formula; system; method; remark; result
Σ3 (112)[1-10] symmetric tilt grain boundary in rock-salt TaC; -; RPBE; not checked against measurements; work of separation into two free surfaces 3.89 J/m^2
Σ = 17 [1-10] symmetrical tilt boundary on the (334) plane of b.c.c. W; -; r2SCAN meta-GGA; not checked against measurements; work of separation into two free surfaces 5.14 J/m^2
hcp Ru(0001) on both sides of 7 Cl atoms per nm²; bottom layer named first, in-plane close-packed directions parallel; RPBE; "the same calculation in r2SCAN missed its lab check; an idealized interface"; W_sep (weakest cleavage plane) 0.69 J/m^2
Σ25 (534)[11-2] symmetric tilt grain boundary in CsCl-type NiAl; -; r2SCAN meta-GGA; "not checked against measurements; the work of separation may be too high; may not be converged; the cut leaves faces that lie above the crystal's plain ones"; work of separation into two free surfaces 3.42 J/m^2
Σ = 9 (5 5 11)_1/(1 1 13)_2 asymmetrical tilt boundary about [1-10] in f.c.c. iridium; -; DFT (PBEsol); not checked against measurements; work of separation into two free surfaces 5.14 J/m^2
the fcc Cu(111) / 12 N atoms per nm² / fcc Cu(111) junction; listed from the bottom up, close-packed rows parallel, the two leads twinned; DFT (PBEsol); "the same calculation in r2SCAN missed its lab check; an idealized interface; the parted faces rebuild; a lower structure may exist"; W_sep (weakest cleavage plane) 1.77 J/m^2
Σ43 (335)[1-10] symmetric tilt grain boundary in CsCl-type RuAl; -; RPBE; "not checked against measurements; may depend on the cell's size"; work of separation into two free surfaces 3.64 J/m^2
β-Sn (701)[010] symmetric tilt grain boundary; -; DFT (PBEsol); "not checked against measurements; may depend on the cell's size; the boundary is a wide layer"; work of separation into two free surfaces 0.80 J/m^2
the (031) twin boundary in monoclinic HfO2; -; HSE06 hybrid DFT; "not checked against measurements; the cut leaves faces that lie above the crystal's plain ones"; work of separation into two free surfaces 2.29 J/m^2
the fcc Al(111) / 8 N atoms per nm² / fcc Al(111) junction; listed from the bottom up, close-packed rows parallel, the two leads aligned; RPBE; "the same calculation in r2SCAN missed its lab check; an idealized interface; the parted faces rebuild"; W_sep (weakest cleavage plane) 1.22 J/m^2
asymmetric Σ3 (11-1)/(-1-15) [1-10] tilt boundary in diamond-cubic silicon; -; DFT (PBEsol); "not checked against measurements; a lower structure may exist"; work of separation into two free surfaces 2.35 J/m^2
Σ59 (3 3 10)[1-10] symmetric tilt grain boundary in bcc Nb; -; r2SCAN meta-GGA; "not checked against measurements; may depend on the cell's size"; work of separation into two free surfaces 3.88 J/m^2
the (11-24) twin boundary in WC-type WC; -; DFT (PBEsol); "not checked against measurements; a lower structure may exist"; work of separation into two free surfaces 5.85 J/m^2
junction of two fcc Rh(111) electrodes with 3.6 Cl atoms per nm² between them; aligned leads with parallel close-packed rows, layers given bottom to top; r2SCAN meta-GGA; "this method missed its lab check; an idealized interface; it has moments that may be an artifact"; W_sep (weakest cleavage plane) 2.51 J/m^2
(32-53) TB in h.c.p. Zr; -; DFT (PBEsol); "not checked against measurements; a lower structure may exist; may depend on the cell's size"; work of separation into two free surfaces 3.23 J/m^2
(30-32)[1-210] symmetric tilt grain boundary in hcp Os; -; r2SCAN meta-GGA; not checked against measurements; work of separation into two free surfaces 5.70 J/m^2
Σ = 17 [001] symmetrical tilt boundary on the (530) plane of b.c.c. Mo; -; DFT (PBEsol); not checked against measurements; work of separation into two free surfaces 4.83 J/m^2
C49 ZrSi2(001)/C49 ZrSi2(001) interface with 7.3 × 10¹⁴ F atoms/cm²; bottom layer named first, in-plane close-packed directions parallel; DFT (PBEsol); "the same calculation in r2SCAN missed its lab check; an idealized interface; the parted faces rebuild; a lower structure may exist"; W_sep (weakest cleavage plane) 1.10 J/m^2
Ru2Al3(110)/F/Ru2Al3(110) sandwich (Os2Al3-type Ru2Al3, 8 F atoms per nm²); bottom layer named first, in-plane close-packed directions parallel; RPBE; "the same calculation in r2SCAN missed its lab check; an idealized interface; a lower structure may exist"; W_sep (weakest cleavage plane) 1.85 J/m^2
Mo-terminated A15 Mo3Al(001) / 8.2 F atoms per nm² / AlMo2-terminated A15 Mo3Al(001) junction; bottom layer named first, in-plane close-packed directions parallel; RPBE; "the same calculation in r2SCAN missed its lab check; an idealized interface; a lower structure may exist"; W_sep (weakest cleavage plane) 1.49 J/m^2
(021) twin boundary in monoclinic ZrO2; -; r2SCAN meta-GGA; "not checked against measurements; a lower structure may exist; may depend on the cell's size"; work of separation into two free surfaces 2.27 J/m^2
(32-51) TB in h.c.p. Hf; -; DFT (PBEsol); not checked against measurements; work of separation into two free surfaces 3.32 J/m^2
MoSi2–C–MoSi2 sandwich with C11b-structure (110) leads and 2.8 interlayer atoms per nm²; bottom layer named first, in-plane close-packed directions parallel; r2SCAN meta-GGA; "this method missed its lab check; an idealized interface"; W_sep (weakest cleavage plane) 3.21 J/m^2
(32-52) TB in WC-type TaN; -; RPBE; not checked against measurements; work of separation into two free surfaces 3.34 J/m^2